bare W(110), reaction WCl5 → WCl4* + Cl* at a full inhibitor layer of bis(dimethylamino)dimethylsilane (bound by SiMe2(NMe2)2 → SiC4H12N* + C2H6N*; 1.3 per nm²), less one molecule per cell,, 1.48 nm² cell, gas at 10 Pa
functional: transition-state theory on optB88-vdW//r2SCAN+rVV10
remark: not checked against measurements; from a constrained structure, not a true saddle; other bonds change too; with estimated vibrations
log10 of the net rate per site in s⁻¹ at 250 °C, for this reaction in the absence of competing ones: 4.1
log10 of the net rate per site in s⁻¹ at 400 °C, for this reaction in the absence of competing ones: 4.0
log10 of the net rate per site in s⁻¹ at 550 °C, for this reaction in the absence of competing ones: 4.0

Ru(0001) (clean surface), reaction [C2H3O2]* + RuCp2 → C5H5* + [C2H3O2]Ru(C5H5)* (RuCp2 = bis(cyclopentadienyl)ruthenium) at a full inhibitor layer of acetic acid (bound by AcOH → C2H3O2* + ½ H2; 7.6 per nm²), 1.57 nm² cell, gas at 10 Pa
functional: transition-state theory on rev-vdW-DF2//r2SCAN+rVV10
remark: not checked against measurements; from a constrained structure, not a true saddle; the final products' energy is unknown; with estimated vibrations
log10 of the net rate per site in s⁻¹ at 150 °C, for this reaction in the absence of competing ones: -70.8
log10 of the net rate per site in s⁻¹ at 250 °C, for this reaction in the absence of competing ones: -57.4
log10 of the net rate per site in s⁻¹ at 350 °C, for this reaction in the absence of competing ones: -48.2

amorphous Si3N4 with 4.3 NH2 and 4.3 NH per nm², reaction N-H* + MoCl5 → N-MoCl4* + HCl at a full inhibitor layer of 1,2-ethanedithiol (bound by ethanedithiol + NH2* → C2H5S2* + NH3; 3.4 per nm²), less one molecule per cell,, 1.16 nm² cell, gas at 10 Pa
functional: transition-state theory on optB88-vdW//r2SCAN+rVV10
remark: not checked against measurements; an unconfirmed saddle; its edge-sharing tetrahedra may be unusually reactive; one patch of a glass that a learned potential made; the reference layer relaxed to a lower form; the separated products may be too high; the slab has a lower form; with estimated vibrations
log10 of the net rate per site in s⁻¹ at 250 °C, for this reaction in the absence of competing ones: -1.1
log10 of the net rate per site in s⁻¹ at 400 °C, for this reaction in the absence of competing ones: -1.2
log10 of the net rate per site in s⁻¹ at 550 °C, for this reaction in the absence of competing ones: -1.3

amorphous Al2O3 with 7.2 OH per 100 Å² of surface, reaction [C4H10O3P]* + Mo(cht)(CO)3 → [C4H10O3P]Mo(cht)(CO)2* + CO (Mo(cht)(CO)3 = tricarbonyl(cycloheptatriene)molybdenum) at a full inhibitor layer of butylphosphonic acid (bound by BuPO3H2 + OH* → PC4H10O3* + H2O; 5.4 per nm²), less one molecule per cell,, 1.11 nm² cell, gas at 10 Pa
functional: transition-state theory on optB88-vdW//r2SCAN+rVV10
remark: not checked against measurements; an unconfirmed saddle; one patch of a glass that a learned potential made; the reference layer relaxed to a lower form; the separated products may be too high; the slab has a lower form; with estimated vibrations
log10 of the net rate per site in s⁻¹ at 150 °C, for this reaction in the absence of competing ones: -18.7
log10 of the net rate per site in s⁻¹ at 250 °C, for this reaction in the absence of competing ones: -15.2
log10 of the net rate per site in s⁻¹ at 350 °C, for this reaction in the absence of competing ones: -12.9

clean (100)-oriented TiN surface, reaction [C5H7O2]* + Ru(dmbd)(CO)3 → [C5H7O2]Ru(dmbd)(CO)2* + CO (Ru(dmbd)(CO)3 = tricarbonyl(2,3-dimethylbutadiene)ruthenium) at a full inhibitor layer of acetylacetone (enol) (bound by Hacac → C5H7O2* + ½ H2; 3.4 per nm²), 1.78 nm² cell, gas at 10 Pa
functional: transition-state theory on rev-vdW-DF2//r2SCAN+rVV10
remark: not checked against measurements; from a constrained structure, not a true saddle; its electronic state is in doubt; the final products' energy is unknown; with estimated vibrations
log10 of the net rate per site in s⁻¹ at 150 °C, for this reaction in the absence of competing ones: -65.3
log10 of the net rate per site in s⁻¹ at 250 °C, for this reaction in the absence of competing ones: -53.5
log10 of the net rate per site in s⁻¹ at 350 °C, for this reaction in the absence of competing ones: -45.4

amorphous SiO2 with 4.1 OH per 100 Å² of surface, reaction O-H* + Ru(tmm)(CO)3 → O-Ru(CO)3(tmm·H)* (Ru(tmm)(CO)3 = tricarbonyl(trimethylenemethane)ruthenium) at a full inhibitor layer of 2,2,6,6-tetramethyl-3,5-heptanedione (enol) (bound by Hthd + OH* → C11H19O2* + H2O; 1.4 per nm²), 1.45 nm² cell, gas at 10 Pa
functional: transition-state theory on optB88-vdW//r2SCAN+rVV10
remark: not checked against measurements; an unconfirmed saddle; one patch of a glass that a learned potential made; the product can fall back, so it assumes a further step that takes 1 s; the reference layer relaxed to a lower form; the slab has a lower form; with estimated vibrations
log10 of the net rate per site in s⁻¹ at 150 °C, for this reaction in the absence of competing ones: -19.4
log10 of the net rate per site in s⁻¹ at 250 °C, for this reaction in the absence of competing ones: -18.4
log10 of the net rate per site in s⁻¹ at 350 °C, for this reaction in the absence of competing ones: -17.8

amorphous HfO2 with 6.7 OH per 100 Å² of surface, reaction O-[C3H9Si]* + HfCl4 → O-HfCl3* + [C3H9Si]Cl at a full inhibitor layer of (dimethylamino)trimethylsilane (bound by SiMe3(NMe2) + H* → SiC3H9* + C2H7N; 2.5 per nm²), less one molecule per cell,, 1.19 nm² cell, gas at 10 Pa
functional: transition-state theory on optB88-vdW//r2SCAN+rVV10
remark: not checked against measurements; one patch of a glass that a learned potential made; with estimated vibrations
log10 of the net rate per site in s⁻¹ at 150 °C, for this reaction in the absence of competing ones: -14.2
log10 of the net rate per site in s⁻¹ at 250 °C, for this reaction in the absence of competing ones: -9.0
log10 of the net rate per site in s⁻¹ at 350 °C, for this reaction in the absence of competing ones: -5.5